At the r²SCAN level, F at the W Σ3 (111) symmetric tilt GB with [11̄0] tilt axis (bcc) (area per solute atom of 0.70 nm²) (remark: not checked against measurements) shows a free-surface segregation energy from a substitutional site in bulk W (negative if bound) (solute at its most stable site on either fracture surface) of -6.81 eV.